Calculated properties

ωB97X-D3(BJ) gives the gas-phase abstraction TiBr4 + CH3 → TiBr3 + CH3Br an activation entropy at 298 K and 1 bar (from separated reactants, doublet path) of -104.7 J/(mol K) and a zero-point contribution to the activation enthalpy (from separated reactants, doublet path) of 8.8 kJ/mol.
ωB97X-D3(BJ) predicts that the gas-phase silylation reaction HfCl4 + SiHCl3 → Hf(SiCl3)Cl3 + HCl has an activation entropy at 298 K and 1 bar (from separated reactants, singlet path) of -159.0 J/(mol K) and a zero-point contribution to the activation enthalpy (from separated reactants, singlet path) of -5.8 kJ/mol.
ωB97X-D3(BJ) gives the gas-phase protolysis Rh(acac)(cod) + HCl → Rh(cod)Cl + Hacac (Hacac: acetylacetone (enol), acac: acetylacetonate, cod: 1,5-cyclooctadiene) an activation entropy at 298 K and 1 bar (from separated reactants, singlet path) of -145.2 J/(mol K) and a zero-point contribution to the activation enthalpy (from separated reactants, singlet path) of -0.3 kJ/mol.
ωB97X-D3(BJ) gives the gas-phase oxidative addition MoCp2 + CH3OH → MoH(CH3O)Cp2 an activation entropy at 298 K and 1 bar (from separated reactants, triplet path) of -162.0 J/(mol K) and a zero-point contribution to the activation enthalpy (from separated reactants, triplet path) of -5.8 kJ/mol.
ωB97X-D3(BJ) gives the gas-phase oxygen transfer MoO2F2 + CO → MoOF2 + CO2 an activation entropy at 298 K and 1 bar (from separated reactants, triplet path) of -117.9 J/(mol K) and a zero-point contribution to the activation enthalpy (from separated reactants, triplet path) of -0.1 kJ/mol.
ωB97X-D3(BJ) predicts that the gas-phase protolysis Pt(acac)2 + HI → Pt(acac)I + Hacac (Hacac: acetylacetone (enol), acac: acetylacetonate) has an activation entropy at 298 K and 1 bar (from separated reactants, singlet path) of -139.3 J/(mol K) and a zero-point contribution to the activation enthalpy (from separated reactants, singlet path) of 11.9 kJ/mol.
ωB97X-D3(BJ) predicts that the gas-phase abstraction Ru(EtCp)(dmpd) + CH3 → Ru(CH3C(CH2)CHC(CH2)CH2)(EtCp) + CH4 (dmpd: 2,4-dimethylpentadienyl) has an activation entropy at 298 K and 1 bar (from separated reactants, doublet path) of -130.6 J/(mol K) and a zero-point contribution to the activation enthalpy (from separated reactants, doublet path) of -3.3 kJ/mol.
ωB97X-D3(BJ) (ωB97X-V for some structures) gives the gas-phase oxidative addition Ru(cymene) + H2O → RuH(cymene)(OH) (cymene: p-cymene) an activation entropy at 298 K and 1 bar (from separated reactants, triplet path) of -145.9 J/(mol K) and a zero-point contribution to the activation enthalpy (from separated reactants, triplet path) of -3.1 kJ/mol.
ωB97X-D3(BJ) predicts that the gas-phase reaction Al(CH3)2Cl + N2H4 → Al(NH2NH)(CH3)Cl + CH4 has an activation entropy at 298 K and 1 bar (from separated reactants, singlet path) of -170.6 J/(mol K) and a zero-point contribution to the activation enthalpy (from separated reactants, singlet path) of -3.8 kJ/mol.
ωB97X-D3(BJ) gives the gas-phase ligand exchange RhCp(CO)2 + Al(CH3)3 → Rh(CH3)(CO)2 + Al(CH3)2Cp an activation entropy at 298 K and 1 bar (from separated reactants, singlet path) of -200.0 J/(mol K) and a zero-point contribution to the activation enthalpy (from separated reactants, singlet path) of 5.1 kJ/mol.
ωB97X-D3(BJ) predicts that the gas-phase reaction Hf(CH3)2Cp2 + cyclo[OSiH2OSiH2] → Hf(OSiH2OSiH2CH3)(CH3)Cp2 (second reactant: a molecular model of a siloxane ring of two Si; surface modeled: silica) has an activation entropy at 298 K and 1 bar (from separated reactants, singlet path) of -203.4 J/(mol K) and a zero-point contribution to the activation enthalpy (from separated reactants, singlet path) of 12.6 kJ/mol.
ωB97X-D3(BJ) predicts that the gas-phase reaction TaF5 + HI → TaF4I + HF has an activation entropy at 298 K and 1 bar (from separated reactants, singlet path) of -140.0 J/(mol K) and a zero-point contribution to the activation enthalpy (from separated reactants, singlet path) of -0.2 kJ/mol.
ωB97X-D3(BJ) gives the addition reaction MoO2Br2 + CH3OH → MoO(CH3O)(OH)Br2 in the gas phase an activation entropy at 298 K and 1 bar (from separated reactants, singlet path) of -166.2 J/(mol K) and a zero-point contribution to the activation enthalpy (from separated reactants, singlet path) of -5.9 kJ/mol.
ωB97X-D3(BJ) predicts that CrO2Cl2 + Zn(C2H5)2 → CrO2(C2H5)Cl + Zn(C2H5)Cl (gas-phase ligand exchange) has an activation entropy at 298 K and 1 bar (from separated reactants, singlet path) of -184.9 J/(mol K) and a zero-point contribution to the activation enthalpy (from separated reactants, singlet path) of 2.3 kJ/mol.
ωB97X-D3(BJ) predicts that the gas-phase protolysis Ru(EtCp)2 + N2H4 → Ru(NH2NH)(EtCp) + EtCpH (EtCpH: 1-ethylcyclopentadiene) has an activation entropy at 298 K and 1 bar (from separated reactants, singlet path) of -175.8 J/(mol K) and a zero-point contribution to the activation enthalpy (from separated reactants, singlet path) of -10.4 kJ/mol.
ωB97X-D3(BJ) gives the gas-phase reaction WCl5 + Si(OH)(CH3)(OSiH3)2 → W(OSi(CH3)(OSiH3)2)Cl4 + HCl (second reactant: a molecular model of a silanol beside a methyl; surface modeled: a low-k organosilicate) an activation entropy at 298 K and 1 bar (from separated reactants, doublet path) of -214.4 J/(mol K) and a zero-point contribution to the activation enthalpy (from separated reactants, doublet path) of -6.6 kJ/mol.